DFT results

formula; symmetry; theory; remark; E_f [eV atom⁻¹]
PbGe₃; R3m; GGA-PBEsol; -; 0.19
GaB3N2Sb2; Pmm2; WC; doubtful: it includes the strain energy of another functional's geometry; 0.39
YPb2TaO6; Pmm2; GGA-PBE; -; -2.34
HfZr2Nb2O10; R-3m; GGA-PBE; -; -2.96
CaZrSi₂; Amm2; GGA-PBEsol; -; -0.64
Ta₃Al₅; Pmmm; PET-OMAD-S (machine-learned potential); -; -0.24
CdPbSSe; Cm; rSCAN; doubtful: it includes the strain energy of another functional's geometry; -0.62
ordered Ti₀.₅Zr₀.₅WSi₂; Pmm2; DFT-LDA; -; -0.31